{"compound": "Sr₄Zr₄O₁₁", "space_group": "P1", "system": "neutral Va_Sr center (site 1 of 4), simulation box of 38 atoms", "method": "GGA-PBEsol", "net spin moment of the cell [μB]": 2, "largest spin moment on one atom [μB]": 0.057}
{"compound": "triclinic double perovskite strontium magnesium molybdate", "system": "P_O center (site 1 of 3), 1-in-18 replacement", "method": "GGA-PBEsol", "net spin moment of the cell [μB]": 1, "largest spin moment on one atom [μB]": 0.422}
{"compound": "MgNiO₂", "space_group": "Pmmm", "system": "Cl_O center (next to 4 Mg and 2 Ni), 1-in-24 replacement", "method": "GGA-PBEsol", "remark": "doubtful", "net spin moment of the cell [μB]": 0.000, "largest spin moment on one atom [μB]": 1.272}
{"compound": "Ba3PtO4", "space_group": "I4/mmm", "system": "neutral Pt vacancy, 32-atom cell", "method": "GGA-PBEsol", "remark": "doubtful", "net spin moment of the cell [μB]": 0.155, "largest spin moment on one atom [μB]": 0.055}
{"compound": "CaIn₂O₄ (calcium indate)", "space_group": "Cmcm", "system": "N_O center (next to 2 Ca and 3 In), 1-in-16 replacement", "method": "GGA-PBEsol", "net spin moment of the cell [μB]": 1, "largest spin moment on one atom [μB]": 0.588}
{"compound": "OsTlO₃", "space_group": "R-3", "system": "neutral Tl_Os center, simulation box of 40 atoms", "method": "HSEsol", "net spin moment of the cell [μB]": 1, "largest spin moment on one atom [μB]": 1.478}
{"compound": "Ti4Pt4Ge3Si", "space_group": "R3m", "system": "V substituting for Ti (site 1 of 4), 1 in 12", "method": "r²SCAN+rVV10", "net spin moment of the cell [μB]": 1, "largest spin moment on one atom [μB]": 1.336}
{"compound": "Li₂TiO₃ (lithium metatitanate)", "space_group": "C2/c", "system": "neutral Va_O center (site 1 of 2), simulation box of 36 atoms", "method": "r²SCAN", "remark": "doubtful: the moment doesn't fit the electron count, so bands are partly filled on this k-mesh", "net spin moment of the cell [μB]": 1.253, "largest spin moment on one atom [μB]": 0.327}
{"compound": "Mg3Nb6O11", "space_group": "P-3m1", "system": "Mo substituting for Mg (4-fold site), 1 in 6", "method": "optB88-vdW", "remark": "doubtful: the moment doesn't fit the electron count, so bands are partly filled on this k-mesh", "net spin moment of the cell [μB]": 2.344, "largest spin moment on one atom [μB]": 1.592}
{"compound": "P", "space_group": "Amm2", "system": "neutral P vacancy (site 1 of 4), 24-atom cell", "method": "TASK", "remark": "doubtful", "net spin moment of the cell [μB]": 0.493, "largest spin moment on one atom [μB]": 0.060}
{"compound": "BaCrS₂", "space_group": "P4/nmm", "system": "Y_Ba center, 1-in-8 replacement", "method": "GGA-PBEsol", "remark": "doubtful", "net spin moment of the cell [μB]": 0.395, "largest spin moment on one atom [μB]": 3.197}
{"compound": "SrGeF6", "space_group": "R-3", "system": "neutral Ge vacancy, 32-atom cell", "method": "GGA-PBEsol", "net spin moment of the cell [μB]": 2, "largest spin moment on one atom [μB]": 0.820}
{"compound": "In₆NPAs₄", "space_group": "Pm", "system": "neutral Va_In center (site 1 of 6), simulation box of 24 atoms", "method": "SOGGA11", "remark": "doubtful: the moment doesn't fit the electron count, so bands are partly filled on this k-mesh", "net spin moment of the cell [μB]": 0.777, "largest spin moment on one atom [μB]": 0.182}
{"compound": "Sr2MnAsO6", "space_group": "I4/m", "system": "neutral Mn vacancy, 40-atom cell", "method": "EV93", "net spin moment of the cell [μB]": 8.998, "largest spin moment on one atom [μB]": 2.733}
{"compound": "In7P3As4", "space_group": "R3", "system": "Si substituting for P, 1 in 6", "method": "HSE", "remark": "doubtful", "net spin moment of the cell [μB]": 0.250, "largest spin moment on one atom [μB]": 0.043}
{"compound": "ScGe₂TaO₈", "space_group": "I-4m2", "system": "neutral Va_Ge center (site 1 of 2), simulation box of 24 atoms", "method": "LDA", "net spin moment of the cell [μB]": 4}